{"compound": "Al6O12Sr4Te sodalite", "method": "DFT-r2SCAN", "average volume per atom [Å^3/atom]": 18.0}